Computed values

Calculations on Sn3SiGe2O12 in P2 with r²SCAN+D3(BJ) (remark: doubtful: it includes the strain energy of another functional's geometry) yield an energy of mixing from SnSiO4 and SnGeO4 in the P2 structure of 6.963 meV/atom.
With HSE03, we obtain for Sn3Si2GeO12 in P2 (remark: doubtful: it includes the strain energy of another functional's geometry) an energy of mixing from SnSiO4 and SnGeO4 in the P2 structure of -5.194 meV/atom.